When Al on Ta's site in amorphous TaB2 (mean over sites) is calculated with RPBE on r2SCAN geometries (remark: not checked against measurements; a learned potential made the glass; sites were chosen for an easy hop of the host's atom), the binding energy to a neighbouring Ta vacancy (positive if they attract) is 0.10 eV, the barrier to hop into a neighbouring Ta vacancy is 0.60 eV and the activation energy of the vacancy hop relative to Ta's own (barrier difference less binding) is -1.32 eV.
When Ti-for-Ta substitution in amorphous Ta75Si25 (mean over sites) is calculated with r2SCAN (remark: not checked against measurements; a learned potential made the glass; sites were chosen for an easy hop of the host's atom), the binding energy to a neighbouring Ta vacancy (positive if they attract) is 0.06 eV, the barrier to hop into a neighbouring Ta vacancy is 0.36 eV and the activation energy of the vacancy hop relative to Ta's own (barrier difference less binding) is -0.21 eV.
We ran RPBE on r2SCAN geometries on Cu-for-Ta substitution in amorphous Ru50Ta50 (mean over sites) (remark: not checked against measurements; a learned potential made the glass; only 2 sites gave a value; sites were chosen for an easy hop of the host's atom) and found that its binding energy to a neighbouring Ta vacancy (positive if they attract) is 0.01 eV and its barrier to hop into a neighbouring Ta vacancy is 0.51 eV.
We ran PBEsol on r2SCAN geometries on Zn-for-Ta substitution in amorphous Ta4N5 (mean over sites) (remark: not checked against measurements; a learned potential made the glass; only 2 sites gave a value; sites were chosen for an easy hop of the host's atom) and found that its binding energy to a neighbouring Ta vacancy (positive if they attract) is -0.28 eV.
We ran PBEsol on r2SCAN geometries on Nb-for-Ta substitution in amorphous Ta2N (mean over sites) (remark: not checked against measurements; a learned potential made the glass; sites were chosen for an easy hop of the host's atom) and found that its binding energy to a neighbouring Ta vacancy (positive if they attract) is 0.09 eV, its barrier to hop into a neighbouring Ta vacancy is 0.64 eV and its activation energy of the vacancy hop relative to Ta's own (barrier difference less binding) is -0.15 eV.
We ran r2SCAN on Ti-for-Ta substitution in amorphous Ta2N (mean over sites) (remark: not checked against measurements; a learned potential made the glass; sites were chosen for an easy hop of the host's atom) and found that its binding energy to a neighbouring Ta vacancy (positive if they attract) is 0.16 eV, its barrier to hop into a neighbouring Ta vacancy is 0.74 eV and its activation energy of the vacancy hop relative to Ta's own (barrier difference less binding) is -0.10 eV.
When Ir-for-Ta substitution in amorphous Ta50N32O18 (mean over sites) is calculated with r2SCAN (remark: not checked against measurements; a learned potential made the glass; some hops differ from the host atom's; sites were chosen for an easy hop of the host's atom), the binding energy to a neighbouring Ta vacancy (positive if they attract) is 0.47 eV.
When Al-for-Ta substitution in amorphous Ta75Si25 (mean over sites) is calculated with r2SCAN (remark: not checked against measurements; a learned potential made the glass; sites were chosen for an easy hop of the host's atom), the binding energy to a neighbouring Ta vacancy (positive if they attract) is 0.06 eV, the barrier to hop into a neighbouring Ta vacancy is 0.39 eV and the activation energy of the vacancy hop relative to Ta's own (barrier difference less binding) is -0.17 eV.
We ran PBEsol on r2SCAN geometries on Sn-for-Ta substitution in amorphous Ta4N5 (mean over sites) (remark: not checked against measurements; a learned potential made the glass; only 2 sites gave a value; sites were chosen for an easy hop of the host's atom) and found that its binding energy to a neighbouring Ta vacancy (positive if they attract) is 0.56 eV.
When Ag on Ta's site in amorphous Cu50Ta50 (mean over sites) is calculated with RPBE on r2SCAN geometries (remark: not checked against measurements; a learned potential made the glass; only 2 sites gave a value; sites were chosen for an easy hop of the host's atom), the binding energy to a neighbouring Ta vacancy (positive if they attract) is 0.20 eV and the barrier to hop into a neighbouring Ta vacancy is 0.27 eV.
We ran r2SCAN on W-for-Ta substitution in amorphous Ta4N (mean over sites) (remark: not checked against measurements; a learned potential made the glass; some hops differ from the host atom's; sites were chosen for an easy hop of the host's atom) and found that its binding energy to a neighbouring Ta vacancy (positive if they attract) is -0.18 eV and its activation energy of the vacancy hop relative to Ta's own (barrier difference less binding) is 0.68 eV.
We ran RPBE on r2SCAN geometries on Ti-for-Ta substitution in amorphous Ta50Si20N30 (mean over sites) (remark: not checked against measurements; a learned potential made the glass; sites were chosen for an easy hop of the host's atom) and found that its binding energy to a neighbouring Ta vacancy (positive if they attract) is 0.00 eV, its barrier to hop into a neighbouring Ta vacancy is 1.10 eV and its activation energy of the vacancy hop relative to Ta's own (barrier difference less binding) is -0.51 eV.
We ran RPBE on r2SCAN geometries on Al-for-Ta substitution in amorphous Ta39Al14N47 (mean over sites) (remark: not checked against measurements; a learned potential made the glass; some hops don't start from their lowest state; sites were chosen for an easy hop of the host's atom) and found that its binding energy to a neighbouring Ta vacancy (positive if they attract) is 0.00 eV, its barrier to hop into a neighbouring Ta vacancy is 0.31 eV and its activation energy of the vacancy hop relative to Ta's own (barrier difference less binding) is -1.13 eV.
When Ir-for-Ta substitution in amorphous Ta40W35Si25 (mean over sites) is calculated with r2SCAN (remark: not checked against measurements; a learned potential made the glass; only 2 sites gave a value; sites were chosen for an easy hop of the host's atom), the binding energy to a neighbouring Ta vacancy (positive if they attract) is -0.09 eV, the barrier to hop into a neighbouring Ta vacancy is 0.98 eV and the activation energy of the vacancy hop relative to Ta's own (barrier difference less binding) is 0.13 eV.
We ran PBEsol on r2SCAN geometries on Na-for-Ta substitution in amorphous Ta4N5 (mean over sites) (remark: not checked against measurements; a learned potential made the glass; only 1 site gave a value; sites were chosen for an easy hop of the host's atom) and found that its binding energy to a neighbouring Ta vacancy (positive if they attract) is -0.88 eV, its barrier to hop into a neighbouring Ta vacancy is 1.02 eV and its activation energy of the vacancy hop relative to Ta's own (barrier difference less binding) is 0.50 eV.
We ran r2SCAN on Ru-for-Ta substitution in amorphous TaC (mean over sites) (remark: not checked against measurements; a learned potential made the glass; some hops don't start from their lowest state; sites were chosen for an easy hop of the host's atom) and found that its binding energy to a neighbouring Ta vacancy (positive if they attract) is -0.42 eV, its barrier to hop into a neighbouring Ta vacancy is 0.79 eV and its activation energy of the vacancy hop relative to Ta's own (barrier difference less binding) is -0.16 eV.
When Ag-for-Ta substitution in amorphous Ru37Ta37N26 (mean over sites) is calculated with RPBE on r2SCAN geometries (remark: not checked against measurements; a learned potential made the glass; some hops differ from the host atom's; only 2 sites gave a value; sites were chosen for an easy hop of the host's atom), the binding energy to a neighbouring Ta vacancy (positive if they attract) is -0.29 eV and the activation energy of the vacancy hop relative to Ta's own (barrier difference less binding) is -0.96 eV.
We ran RPBE on r2SCAN geometries on Au-for-Ta substitution in amorphous Ta50C25N25 (mean over sites) (remark: not checked against measurements; a learned potential made the glass; some hops don't start from their lowest state; some hops differ from the host atom's; only 2 sites gave a value; sites were chosen for an easy hop of the host's atom) and found that its binding energy to a neighbouring Ta vacancy (positive if they attract) is 0.07 eV.
When W on Ta's site in amorphous TaC (mean over sites) is calculated with PBEsol on r2SCAN geometries (remark: not checked against measurements; a learned potential made the glass; sites were chosen for an easy hop of the host's atom), the binding energy to a neighbouring Ta vacancy (positive if they attract) is -0.10 eV, the barrier to hop into a neighbouring Ta vacancy is 1.66 eV and the activation energy of the vacancy hop relative to Ta's own (barrier difference less binding) is 0.28 eV.
When Rh-for-Ta substitution in amorphous Ta39Al14N47 (mean over sites) is calculated with PBEsol on r2SCAN geometries (remark: not checked against measurements; a learned potential made the glass; some hops don't start from their lowest state; only 2 sites gave a value; sites were chosen for an easy hop of the host's atom), the binding energy to a neighbouring Ta vacancy (positive if they attract) is -0.87 eV and the activation energy of the vacancy hop relative to Ta's own (barrier difference less binding) is 0.90 eV.
When Mo on Ta's site in amorphous Ta50N32O18 (mean over sites) is calculated with RPBE on r2SCAN geometries (remark: not checked against measurements; a learned potential made the glass; some hops differ from the host atom's; sites were chosen for an easy hop of the host's atom), the binding energy to a neighbouring Ta vacancy (positive if they attract) is -0.34 eV.
We ran PBEsol on r2SCAN geometries on Nb-for-Ta substitution in amorphous Ta36Si14N50 (mean over sites) (remark: not checked against measurements; a learned potential made the glass; only 1 site gave a value; sites were chosen for an easy hop of the host's atom) and found that its binding energy to a neighbouring Ta vacancy (positive if they attract) is -0.17 eV, its barrier to hop into a neighbouring Ta vacancy is 0.73 eV and its activation energy of the vacancy hop relative to Ta's own (barrier difference less binding) is -0.09 eV.
We ran PBEsol on r2SCAN geometries on Mg on Ta's site in amorphous Ta50Si20N30 (mean over sites) (remark: not checked against measurements; a learned potential made the glass; sites were chosen for an easy hop of the host's atom) and found that its binding energy to a neighbouring Ta vacancy (positive if they attract) is 0.39 eV, its barrier to hop into a neighbouring Ta vacancy is 0.41 eV and its activation energy of the vacancy hop relative to Ta's own (barrier difference less binding) is -1.66 eV.
When Rh-for-Ta substitution in amorphous Ir45Ta55 (mean over sites) is calculated with r2SCAN (remark: not checked against measurements; a learned potential made the glass; only 2 sites gave a value; sites were chosen for an easy hop of the host's atom), the binding energy to a neighbouring Ta vacancy (positive if they attract) is -0.73 eV and the barrier to hop into a neighbouring Ta vacancy is 0.51 eV.
When Sn-for-Ta substitution in amorphous TaN (mean over sites) is calculated with RPBE on r2SCAN geometries (remark: not checked against measurements; a learned potential made the glass; some hops differ from the host atom's; only 1 site gave a value; sites were chosen for an easy hop of the host's atom), the binding energy to a neighbouring Ta vacancy (positive if they attract) is 1.97 eV and the activation energy of the vacancy hop relative to Ta's own (barrier difference less binding) is -1.78 eV.
When Zr-for-Ta substitution in amorphous Ru50Ta50 (mean over sites) is calculated with PBEsol on r2SCAN geometries (remark: not checked against measurements; a learned potential made the glass; only 2 sites gave a value; sites were chosen for an easy hop of the host's atom), the binding energy to a neighbouring Ta vacancy (positive if they attract) is 0.27 eV and the barrier to hop into a neighbouring Ta vacancy is 0.46 eV.
We ran RPBE on r2SCAN geometries on Cu-for-Ta substitution in amorphous Ta50Si20N30 (mean over sites) (remark: not checked against measurements; a learned potential made the glass; sites were chosen for an easy hop of the host's atom) and found that its binding energy to a neighbouring Ta vacancy (positive if they attract) is 0.17 eV.
When Rh-for-Ta substitution in amorphous TaN (mean over sites) is calculated with r2SCAN (remark: not checked against measurements; a learned potential made the glass; only 2 sites gave a value; sites were chosen for an easy hop of the host's atom), the binding energy to a neighbouring Ta vacancy (positive if they attract) is -0.52 eV and the activation energy of the vacancy hop relative to Ta's own (barrier difference less binding) is -0.70 eV.
When Ru-for-Ta substitution in amorphous Ta4N (mean over sites) is calculated with PBEsol on r2SCAN geometries (remark: not checked against measurements; a learned potential made the glass; some hops differ from the host atom's; sites were chosen for an easy hop of the host's atom), the binding energy to a neighbouring Ta vacancy (positive if they attract) is -0.25 eV and the activation energy of the vacancy hop relative to Ta's own (barrier difference less binding) is 0.85 eV.
When Ga-for-Ta substitution in amorphous TaN (mean over sites) is calculated with RPBE on r2SCAN geometries (remark: not checked against measurements; a learned potential made the glass; only 1 site gave a value; sites were chosen for an easy hop of the host's atom), the binding energy to a neighbouring Ta vacancy (positive if they attract) is 0.37 eV and the activation energy of the vacancy hop relative to Ta's own (barrier difference less binding) is -1.82 eV.
We ran r2SCAN on Ir-for-Ta substitution in amorphous TaC (mean over sites) (remark: not checked against measurements; a learned potential made the glass; some hops differ from the host atom's; some hops don't start from their lowest state; sites were chosen for an easy hop of the host's atom) and found that its binding energy to a neighbouring Ta vacancy (positive if they attract) is -0.23 eV and its activation energy of the vacancy hop relative to Ta's own (barrier difference less binding) is -0.53 eV.